{"compound": "Li2BaSbP", "space_group": "I4mm", "method": "DFT-PBEsol", "elastic constant C44 [GPa]": 37.39, "Poisson's ratio (Hill average)": 0.174, "longitudinal speed of sound in a polycrystal [km/s]": 4.324, "transverse speed of sound in a polycrystal [km/s]": 2.716, "elastic Debye temperature [K]": 314.7}
{"compound": "AlB2-type niobium diboride", "system": "+0.8% biaxial strain in the (10-10) plane", "method": "MS2", "density of states within about 0.2 eV of the Fermi level [states/eV per atom]": 0.351, "mean Fermi velocity [10⁵ m/s]": 8.308, "energy relative to the unstrained cell [meV/atom]": 2.264, "mean in-plane stress, positive in tension [GPa]": 5.069}